DFT results

formula; space group; system; method; remark; result
LaNi₂P₂; I4/mmm, No. 139; (001) in-plane biaxial strain of +2%, no out-of-plane cell relaxation; r2SCAN meta-GGA; -; "DOS near EF (about ±0.2 eV) 0.417 states/eV per atom; ħω_p (directional average) 4.105 eV; ħω_p,ab 3.946 eV; c-axis Drude plasma frequency 4.408 eV; (ρλ)_avg over directions 15.31 10⁻¹⁶ Ω m²; basal-plane ρλ 16.72 10⁻¹⁶ Ω m²"
CaAl₂SiSn; P3m1, No. 156; fixed SrAl₂SiSn cell; GGA-PBEsol; -; "DOS near EF (about ±0.2 eV) 0.217 states/eV per atom; ħω_p (directional average) 2.645 eV; ħω_p,ab 3.111 eV; c-axis Drude plasma frequency 1.279 eV; (ρλ)_avg over directions 40.92 10⁻¹⁶ Ω m²; basal-plane ρλ 30.66 10⁻¹⁶ Ω m²"
PdAl; Pm3̄m, No. 221; fixed PdCu cell; vdW-DF3-opt2; -; "DOS near EF (about ±0.2 eV) 0.300 states/eV per atom; average Fermi velocity 10.18 10⁵ m/s"
Hf₂ZrWN₄; Pmm2, No. 25; -; GGA-PBEsol; -; "DOS near EF (about ±0.2 eV) 0.359 states/eV per atom; Hill shear modulus 168.0 GPa; Young's modulus E in the Hill approximation 424.8 GPa; Poisson's ratio (Voigt–Reuss–Hill average) 0.264; longitudinal wave speed cL in a polycrystal 6.365 km/s; transverse sound velocity vt of the polycrystalline aggregate 3.603 km/s"
NbNi₂Si₂; P4/mbm, No. 127; -; HSE06 hybrid DFT; -; DOS near EF (about ±0.2 eV) 0.425 states/eV per atom
MoAlSi; Fdd2, No. 43; -; optB88-vdW; -; DOS near EF (about ±0.2 eV) 0.606 states/eV per atom
PrNiO₃; R3̄c, No. 167; -; GGA-PBEsol; -; "DOS near EF (about ±0.2 eV) 1.798 states/eV per atom; spin polarization ratio near the Fermi energy 76.31 %; maximum atom-resolved spin moment 1.620 μ_B"
Au₅In; P6̄2m, No. 189; -; GGA-PBEsol; -; "DOS near EF (about ±0.2 eV) 0.294 states/eV per atom; Hill shear modulus 22.09 GPa; Young's modulus E in the Hill approximation 63.24 GPa; elastic stiffness coefficient c11 181.9 GPa; elastic stiffness coefficient c12 148.6 GPa; elastic stiffness coefficient c13 131.1 GPa"
Zr2Ta2Au; I4/mmm; -; r2SCAN meta-GGA; -; "DOS near EF (about ±0.2 eV) 0.913 states/eV per atom; ħω_p (directional average) 4.424 eV; ħω_p,ab 4.639 eV; c-axis Drude plasma frequency 3.959 eV; (ρλ)_avg over directions 10.51 10⁻¹⁶ Ω m²; basal-plane ρλ 9.448 10⁻¹⁶ Ω m²"
TaFePtPd; I4̄m2, No. 119; -; DFT-LDA; -; "DOS near EF (about ±0.2 eV) 1.125 states/eV per atom; average Fermi velocity 2.523 10⁵ m/s; spin polarization ratio near the Fermi energy -59.87 %; maximum atom-resolved spin moment 1.640 μ_B"
η-Hf₃N₂; R3̄m, No. 166; at p = 4.5 GPa; GGA-PBEsol; -; DOS near EF (about ±0.2 eV) 0.344 states/eV per atom
Mg₄ZnAl; I422, No. 97; -; r2SCAN meta-GGA; -; "DOS near EF (about ±0.2 eV) 0.369 states/eV per atom; ħω_p (directional average) 6.672 eV; ħω_p,ab 6.492 eV; c-axis Drude plasma frequency 7.019 eV; (ρλ)_avg over directions 11.39 10⁻¹⁶ Ω m²; basal-plane ρλ 11.86 10⁻¹⁶ Ω m²"
TiW₅Sb₂; P4̄m2, No. 115; -; GGA-PBEsol; -; "DOS near EF (about ±0.2 eV) 0.528 states/eV per atom; Hill shear modulus 109.2 GPa; Young's modulus E in the Hill approximation 284.8 GPa; elastic stiffness coefficient c11 441.6 GPa; elastic stiffness coefficient c12 139.8 GPa; elastic stiffness coefficient c13 150.1 GPa"
CaIrGe₃; I4mm, No. 107; -; HSE06 hybrid DFT; -; DOS near EF (about ±0.2 eV) 0.275 states/eV per atom
MnP (manganese phosphide); Cmcm, No. 63; -; r2SCAN meta-GGA; -; "DOS near EF (about ±0.2 eV) 0.665 states/eV per atom; average Fermi velocity 2.063 10⁵ m/s"
V₆IrAu; Pm3̄, No. 200; -; DFT-LDA; -; DOS near EF (about ±0.2 eV) 1.081 states/eV per atom
CsRb₃K₂As₂; P3m1, No. 156; -; GGA-PBEsol; -; "DOS near EF (about ±0.2 eV) 0.507 states/eV per atom; Hill shear modulus 6.26 GPa; Young's modulus E in the Hill approximation 16.14 GPa; elastic stiffness coefficient c11 22.13 GPa; elastic stiffness coefficient c12 10.65 GPa; elastic stiffness coefficient c13 6.07 GPa"
Ti2W; I4/mmm; -1.5% biaxial strain in the (001) plane; r²SCAN+SOC; -; "DOS near EF (about ±0.2 eV) 1.535 states/eV per atom; average Fermi velocity 2.781 10⁵ m/s; E(ε) − E(0) 5.199 meV atom⁻¹; average of the two in-plane principal stresses (tension taken as positive) -3.478 GPa"
Ni₂AuSn; Fm3̄m, No. 225; -; DFT-LDA; -; "DOS near EF (about ±0.2 eV) 0.500 states/eV per atom; average Fermi velocity 6.955 10⁵ m/s; Hill shear modulus 30.30 GPa; Young's modulus E in the Hill approximation 86.34 GPa; elastic stiffness coefficient c11 199.4 GPa; elastic stiffness coefficient c12 186.7 GPa"
TiPtGe; P63/mmc; -; r²SCAN+D3(BJ)+SOC; doubtful; DOS near EF (about ±0.2 eV) 0.643 states/eV per atom
BaRu₂C₂; I4/mmm, No. 139; fixed BaFe₂C₂ cell; DFT-LDA; -; DOS near EF (about ±0.2 eV) 0.686 states/eV per atom
Zn2CdAl2; I4/mmm; on the lattice of Zn2InAl2; HISS; -; DOS near EF (about ±0.2 eV) 0.305 states/eV per atom
Mg₂WPt₃; P4/mmm, No. 123; -; r²SCAN+D3(BJ); -; DOS near EF (about ±0.2 eV) 0.357 states/eV per atom
Zr₃RhPd₂Al₃; P6̄2m, No. 189; -; GGA-PBEsol; -; "DOS near EF (about ±0.2 eV) 0.638 states/eV per atom; Hill shear modulus 49.57 GPa; Young's modulus E in the Hill approximation 134.0 GPa; elastic stiffness coefficient c11 223.4 GPa; elastic stiffness coefficient c12 102.0 GPa; elastic stiffness coefficient c13 138.2 GPa"